Computed values

DFT (r2SCAN) predicts that the (111) surface of diamond-cubic Ge (space group Fd-3m) (19.5 Å film, hydrogen-capped) (remark: doubtful: it includes the strain energy of another functional's geometry) has an excess energy per unit surface area vs. the bulk and free H2 molecules of 0.317 J/m2.